Computed values

When the cryolite-type Na3AlH6 (10-1) surface (top layer H, then H, H and Na3Al) is calculated with r2SCAN, the mean of the two principal surface stresses (tension positive) is 0.6 N/m.
We ran r2SCAN+rVV10 on the (0001) surface of SrAg2Te2 [P-3m1] (ending in Ag over Te, from the bulk band edges) and found that its ionization energy is 4.97 eV.
When the cubic Zr6ZnSn (110) surface [Pm-3] (top layer ZnSn, then 2 Zr) is calculated with r2SCAN, the workfunction is 4.44 eV.
When the (10-10) surface of NiAs-type PtSn [P63/mmc] (ending in Sn over 2 Pt) is calculated with r2SCAN, the surface energy σ is 1.03 J m⁻².